{"compound": "adsorbate-free Ru (0001) facet", "system": "Ta atom (bonded to 5 Cl, and to 3 Ru of the surface) of intact adsorbed TaCl5, coverage 0.99 per nm²", "method": "r2SCAN+rVV10", "length of the shortest tantalum–chlorine bond [Å]": 2.36, "largest bonded Ta–Cl distance [Å]": 2.60, "d_min(Ta_ads–Ru_surf) [Å]": 2.49, "longest Ta–Ru bond length to the surface [Å]": 2.93, "height relative to the topmost heavy atom of the surface before adsorption [Å]": 2.2}